Q: What does r2SCAN give for the recoil ejection of F from the surface of initially bare Ge(100), with buckled dimers (p(2×2)), then modified (added F: 3.1 per nm²) (kick along the outward normal to the F atom, which has 1 F-Ge bond to the surface and is outermost, 1.28 nm² cell at 0 K)?
A: The d(F–Ge) for the bond to the surface before the kick is 1.77 Å and the pre-kick Bader charge of the kicked F is -0.67 e.

Task: estimate the DD-PBE0 on HSE06 geometries result for a substitutional Sn impurity at the Hf site (Sn_Hf) in tetragonal hafnium orthosilicate in I41/amd, no. 141 (charge -1, spin 1/2, about D2d symmetry, nucleus: O with 1 Si at 1.62 Å and 2 Hf at 2.08 to 2.32 Å, 4.59 Å from the atom with the most spin, mean of 4 alike) (remark: this charge is never the stable one).
Answer: ¹⁷O isotropic hyperfine coupling constant -9.29 MHz, A_dip(¹⁷O) (A∥ = A_iso + 2A_dip) -1.29 MHz, C_Q(¹⁷O) -2.87 MHz and spin-up minus spin-down electron count in the atom's Voronoi cell 0.008 electrons

Task: estimate the r²SCAN+rVV10 result for the reaction (O)2Al(OiPr)* + H2O → (O)2Al(OH)* + iPrOH (co-reactant's ligand exchange; following O-H* + AlMe2(OiPr) → O-AlMe(OiPr)* + CH4 and then O-H* + O-AlMe(OiPr)* → (O)2Al(OiPr)* + CH4; the grafted Al is bonded to two O, one OH and one Si of the surface) on OH-covered a-SiO2 with 4.1 OH sites per nm² (lateral cell size 1.45 nm²) (remark: one patch of a glass that a learned potential made).
Answer: vacuum-referenced highest occupied level of the reacted slab once any volatile product has desorbed -8.21 eV, slab LUMO energy relative to vacuum after the reaction step (any gaseous product removed) -1.92 eV and post-step minus pre-step surface dipole moment per cell (outward positive, any released gas excluded) -0.36 e Å

Task: estimate the r²SCAN ΔSCF on r²SCAN+rVV10 geometries result for a Si atom (in C8H21N2Si; bonded to H and 2 N, and to 4 Mo of the surface) of reacted SiH2(NHtBu)2 (split into C8H21N2Si (on Mo) and H (on Mo)) on bare (110)-oriented molybdenum surface (adsorption density 0.65 nm⁻²) (remark: not checked against measurements; other products may be lower).
Answer: core-level Si 2p3/2 binding-energy shift (relative to Si bonded to 2 H and 2 N in gaseous SiH2(NHtBu)2, after adding the adsorbate-free surface's work function) -1.44 eV, initial-state part of the Si 2p3/2 shift (relative to Si bonded to 2 H and 2 N in gaseous SiH2(NHtBu)2, after adding the adsorbate-free surface's work function) 1.68 eV and final-state (screening) part of the Si 2p3/2 shift (relative to Si bonded to 2 H and 2 N in gaseous SiH2(NHtBu)2, after adding the adsorbate-free surface's work function) -3.12 eV

Q: What does PBEsol give for interstitial As (As_i) in wurtzite gallium(III) nitride (q = +3)?
A: The shortest As–N interatomic distance is 1.81 Å, the distance between As and its 2nd closest neighboring N atom is 2.09 Å, the 3rd shortest As–N interatomic distance is 2.27 Å, the separation between arsenic and its 4th closest neighboring nitrogen atom is 2.40 Å, the d(As–Ga) for the 2 closest Ga atoms is 2.49 Å and the 3rd shortest As–Ga interatomic distance is 2.55 Å.

Q: What does HSE06 give for an As vacancy near the interface of pseudomorphic Al0.25Ga0.75As on GaAs(001) (9.2 Å deep in GaAs, measured from interface 1, 4-fold coordinated by Ga) (remark: one site in one model; a metastable level; this method missed its lab check)?
A: The (+3/+2) charge transition level above the VBM of GaAs is 0.09 eV, the thermodynamic transition level (+3/+2), energy below the conduction band edge of GaAs is 1.16 eV, the (+3/+2) charge transition level above the VBM of Al0.25Ga0.75As is 0.23 eV, the thermodynamic transition level (+3/+2), energy below the conduction band edge of Al0.25Ga0.75As is 1.34 eV, the (+1/0) charge transition level above the VBM of GaAs is 0.75 eV and the thermodynamic transition level (+1/0), energy below the conduction band edge of GaAs is 0.50 eV.

Q: What does HISS give for H interstitial in an amorphous Ga-Zn mixed oxide (Ga:Zn = 2:1 by moles of metal) (structure 2, 168 atoms per cell, E_F = E_C, μ = ½E(H2)) (remark: a learned potential made the glass; not checked against measurements)?
A: The ΔE_f of the most stable configuration among the sites, q = +1 is -0.20 eV and the energy of formation at the most favourable site (charge -1, only the hydride included at -1) is -0.14 eV.

Q: What does PBEsol ΔSCF on r²SCAN+rVV10 geometries give for a Cl atom (bonded to Hf, and to Hf of the surface; accepting an H bond from N; one of 2 alike) of intact adsorbed HfCl4 on aminated monoclinic HfO2(001), with 3.8 bridging NH2 and 3.8 bridging OH per nm² (coverage 0.95 per nm²) (remark: not checked against measurements; the surface is metastable, as it has a lower form)?
A: The Cl 2p3/2 core-level shift (CLS) from the line of Cl bound to Hf in gas-phase HfCl4 is -3.00 eV.

Q: What does HISS give for interstitial C (C_i) in monoclinic zirconium oxide (μ_tot(q = +1) = 1 μB, μ_tot(q = 0) = 0 μB) (remark: one charge is never the lowest (negative U); this method missed its lab check)?
A: The (+/0) charge transition level above the VBM is 4.29 eV and the donor ionization energy (+/0) is 1.84 eV.

Task: estimate the r²SCAN+rVV10 result for atomic N adsorbed on fluorinated α-Al2O3(1-102), with 8.2 terminal F and 8.2 bridging F per nm² (0.82/nm² coverage) (remark: not checked against measurements; the surface is metastable, as it has a lower form).
Answer: adsorption energy, negative when adsorption is favourable -0.09 eV and binding energy relative to ½ N2 (negative = more stable than ½ N2) 4.71 eV

Q: What does r²SCAN-D4//ωB97X-D3(BJ) give for the gas-phase dissociative electron attachment e⁻ + Zr(SiH3)(NMe2)3 → Zr(NMe2)3 + SiH3⁻ (remark: not checked against measurements)?
A: The thermochemical threshold at 0 K is 1.42 eV.

Q: What does r²SCAN+rVV10 give for a surface Cu atom (bonded to 7 Cu, and to Cl and Mo of the adsorbate; 0.1 Å above the adsorbate-free surface's top heavy atom; one of 4 alike) beside the adsorbed product of the step MoCl5 → MoCl4* + Cl* on bare Cu(110) (coverage 0.93 per nm²) (remark: the product may have lower forms)?
A: The minimum Cu–Cu bond length is 2.47 Å, the max. Cu-Cu bond distance is 2.55 Å, the r(Cu_surf–Cl_ads) is 2.24 Å and the r(Cu_surf–Mo_ads) is 2.97 Å.